First-principles data

* methylated amorphous SiO2 (a model of SiOCH), with 2.8 Si-CH3 and 1.4 OH per nm², reaction O-H* + Ru(dmpd)2 → O-Ru(dmpd)* + Hdmpd (Ru(dmpd)2 = bis(2,4-dimethylpentadienyl)ruthenium), 1.45 nm² cell, gas at 10 Pa: transition-state theory on optB88-vdW//r²SCAN+rVV10 (remark: r2SCAN+rVV10 missed its lab check on sticking probabilities; one patch of a glass that a learned potential made; the saddle may be that of another motion; the slab may have a lower form) log10 of the site-normalized net reaction rate in s⁻¹ at 150 °C, with competing channels neglected -3.5, log10 of the site-normalized net reaction rate in s⁻¹ at 250 °C, with competing channels neglected -2.9, log10 of the site-normalized net reaction rate in s⁻¹ at 350 °C, with competing channels neglected -2.5, log10 of the site-normalized net reaction rate in s⁻¹ at 450 °C, with competing channels neglected -2.2